First-principles data

DFT-r2SCAN predicts that Fe2P3O10Cl (space group C2) has a shear modulus G of 22 GPa and a modulus of elasticity of 48 GPa.

r2SCAN+U predicts that Cu₂B₂O₅ (space group P1̄) has a shear modulus G of 45 GPa and a modulus of elasticity of 117 GPa.

DFT-r2SCAN gives Mn₂NbSi (space group Fm3̄m) a shear modulus G of 121 GPa and a modulus of elasticity of 312 GPa.

r2SCAN+rVV10 gives antiperovskite Sr₃PbO (space group Pm3̄m) a shear modulus G of 41 GPa and a modulus of elasticity of 95 GPa.

DFT-r2SCAN predicts that Tm₂S₃ (thulium(III) sulfide) (space group Ia3̄) has a shear modulus G of 31 GPa and a modulus of elasticity of 82 GPa.

DFT-r2SCAN gives Mn4Ir2Pd4Si (space group I4mm) a shear modulus G of 76 GPa and a modulus of elasticity of 198 GPa.

r2SCAN+U gives K₉Co₇O₁₆ (space group C2) a shear modulus G of 17 GPa and a modulus of elasticity of 45 GPa.

r2SCAN+U predicts that Ba2SrY2Cu2PtO10 (space group C2/m) has a shear modulus G of 54 GPa and a modulus of elasticity of 140 GPa.